Q: What does r2SCAN give for an unsupported 2.9-nm-thick nanosheet with (10-11) faces, made of titanium [P63/mmc, No. 194] (film of 26 atomic layers, two Ti-terminated surfaces cut 0.37 Å above the underlying layer, conduction along [1-210] at 300 K, site-projected using atomic spheres) (remark: magnetic here, unlike the bulk, perhaps spuriously; functionals differ widely on its moments)?
A: The G_layer/G_total (ballistic, layer 1 from the top) is 3.2 %, the G_layer/G_total (ballistic, layer 2 from the top) is 4.1 %, the G_layer/G_total (ballistic, layer 3 from the top) is 3.0 %, the G_layer/G_total (ballistic, layer 4 from the top) is 3.1 %, the G_layer/G_total (ballistic, layer 5 from the top) is 3.8 % and the G_layer/G_total (ballistic, layer 6 from the top) is 3.9 %.

Q: What does r2SCAN give for a free-standing [100] nanowire (d = 1.15 nm) of platinum dialuminide [Fm-3m, No. 225] (36 atoms per unit cell, composition Al24Pt12, T = 300 K, transport along the wire axis, projected onto atomic spheres) (remark: partly reconstructed from the ideal cut)?
A: The ballistic conductance fraction at undercoordinated sites is 67.0 %.

Task: estimate the r2SCAN result for a free-standing 1.38 nm thick (010) film of PdSi [Pnma] (8 atomic layers, 300 K, current along [100], by projection on atomic spheres).
Answer: G_layer/G_total (ballistic, layer 1 from the top, Pd/Si) 16.2 %, G_layer/G_total (ballistic, layer 2 from the top, Pd/Si) 12.1 %, G_layer/G_total (ballistic, layer 3 from the top, Pd/Si) 10.9 % and G_layer/G_total (ballistic, layer 4 from the top, Pd/Si) 10.8 %

Q: What does r2SCAN give for an unsupported 1.62-nm-thick nanosheet with (10-10) faces, made of niobium disilicide [P6222, No. 180] (atomic layers: 23, termination: Si on both faces, as-cut spacing to next Si layer: 0.66 Å, temperature: 300 K, transport direction: [1-210], projection: atomic spheres)?
A: The proportion of the total ballistic conductance G_bal in atomic plane 7 from the top (a plane of silicon) is 1.0 %, the proportion of the total ballistic conductance G_bal in atomic plane 8 from the top (a plane of silicon) is 0.8 %, the proportion of the total ballistic conductance G_bal in atomic plane 9 from the top (a plane of niobium) is 13.4 %, the proportion of the total ballistic conductance G_bal in atomic plane 10 from the top (a plane of silicon) is 0.6 %, the proportion of the total ballistic conductance G_bal in atomic plane 11 from the top (a plane of silicon) is 1.0 % and the proportion of the total ballistic conductance G_bal in atomic plane 12 from the top (a plane of niobium) is 8.8 %.

Task: estimate the r2SCAN result for an unsupported 2.25-nm-thick nanosheet with (010) faces, made of titanium disilicide [Cmcm, No. 63] (16 atomic layers thick, Si surface and Ti subsurface layers 1.99 Å apart on each side before relaxation, [100] transport at 300 K, resolved by projection onto atom-centered spheres).
Answer: proportion of the total ballistic conductance G_bal in atomic plane 1 from the top (a plane of silicon) 10.1 %, proportion of the total ballistic conductance G_bal in atomic plane 2 from the top (a plane of titanium) 14.3 %, proportion of the total ballistic conductance G_bal in atomic plane 3 from the top (a plane of silicon) 1.2 %, proportion of the total ballistic conductance G_bal in atomic plane 4 from the top (a plane of silicon) 0.9 %, proportion of the total ballistic conductance G_bal in atomic plane 5 from the top (a plane of titanium) 10.7 % and proportion of the total ballistic conductance G_bal in atomic plane 6 from the top (a plane of silicon) 2.0 %